Crystal & Space group & System & Theory & Remark & Result \\
\hline
lead tin selenide (PbSn$_{4}$Se$_{5}$) & C2/m, No. 12 & -1.2% biaxial strain in the (001) plane & PBEsol & - & calculated energy band gap 0.0 eV \\
yttrium gold antimonide (Y$_{4}$Au$_{3}$Sb) & I4/mmm, No. 139 & - & r2SCAN & - & volume 24 Å³/atom \\
face-centered cubic Ar & - & +1.6% biaxial strain in the (111) plane & LDA & - & volume 31 Å³/atom \\
Pd3AuSn6 & R-3m & - & PET-OMat-S (machine-learned potential) & - & volume 23 Å³/atom \\
MoRu$_{3}$Co$_{2}$ intermetallic & P-6m2, No. 187 & - & MACE-MPA-0 (machine-learned potential) & - & modulus of rigidity (Hill average) 112.8 GPa; Hill Young's modulus E$_{H}$ 296.7 GPa; elastic stiffness constant C$_{11}$ 431.8 GPa; elastic stiffness constant C$_{12}$ 202.3 GPa; elastic stiffness constant C$_{13}$ 172.5 GPa; elastic stiffness constant C$_{33}$ 457.7 GPa \\
Ac2CrAlO6 & P4/mmm & - & r2SCAN & not the ground state & formation energy -3.4 eV/atom \\
Y$_{2}$ZrIr$_{3}$ intermetallic & P4/mmm, No. 123 & - & LDA & - & electronic DOS in a window of about ±0.2 eV centered on the Fermi energy 0.487 states/eV per atom \\
potassium thallium zinc arsenide (KTlZn$_{2}$As$_{2}$) & P-3m1, No. 164 & - & r²SCAN-L & - & harmonic average of the effective mass of holes over crystal directions 0.126 m₀ \\
C12H12Cl4N2Pd & P-1 & - & HISS & - & effective mass of electrons 1.02 m₀ \\
CaTiN2 & I41/amd & - & r2SCAN & - & cell length a 4.557 Å; c lattice constant 9.001 Å; crystal density 4.121 g/cm³; avg. NN distance r$_{NN}$ 2.087 Å \\
Re$_{2}$Co$_{3}$Zn intermetallic & P-3m1, No. 164 & - & PBEsol & doubtful: this method may have relaxed the cell to another structure than the given one & net magnetic moment μ 0.4 μB/atom \\
cobalt germanide (Co$_{4}$Ge) & C2/c, No. 15 & no spin & HISS & doubtful: it includes the strain energy of another functional's geometry & ΔE vs. the FM-initialized calculation 1307 meV per Co atom \\
TlInCdGeSe4 & I222 & - & r2SCAN & - & formation energy -0.5 eV/atom \\
strontium niobium sulfide (SrNbS$_{3}$) & Pm-3m, No. 221 & - & LDA+SOC & - & calculated energy band gap 0.0 eV \\
Ti$_{4}$CoCu$_{8}$Al$_{3}$ intermetallic & P4/mmm, No. 123 & +1.6% biaxial strain in the (001) plane, other dimensions held & HSE06 & doubtful: the cells may be in different spin or electronic states, so their differences needn't come from the stated change & electronic DOS in a window of about ±0.4 eV centered on the Fermi energy 0.399 states/eV per atom; degree of spin polarisation around E$_{F}$ 8.36 %; largest on-site spin moment 2.270 μ_B \\
La$_{2}$AsSe & P4/mmm, No. 123 & - & PBEsol & - & volume 28 Å³/atom \\